Q: What does r2SCAN+rVV10 give for the etch step (*Si)SiF3 + HF(g) + H2O(g) → *SiH + H2O(g) + SiF4(g) (HF breaking the last Si-Si back bond, with H2O as the proton's relay) on Si(111), with one H on each top Si atom (1.15 nm² cell)?
A: The zero-point energy term ΔZPE in the reaction barrier from the adsorbed state is -0.01 eV, the ΔE<sub>ZPE</sub> of the transition state vs. separated reactants is 0.15 eV, the zero-point energy correction to the co-adsorption energy of the two reactant molecules is 0.16 eV and the ZPE(separated products) − ZPE(separated reactants) is 0.02 eV.

Q: What does r2SCAN+rVV10 give for the etch step (*O)3SiH + HCl(g) → (*O)3SiCl + H2(g) (HCl replacing H) on low-cristobalite SiO<sub>2</sub>(101) carrying 4.9 single silanol (≡Si–OH) sites per nm² (1.63 nm² cell)?
A: The zero-point energy term ΔZPE in the reaction barrier from the adsorbed state is -0.03 eV, the ΔE<sub>ZPE</sub> of the transition state vs. separated reactants is 0.03 eV, the zero-point vibrational energy (ZPVE) correction to the pre-reaction adsorption energy is 0.05 eV and the ZPE(separated products) − ZPE(separated reactants) is -0.11 eV.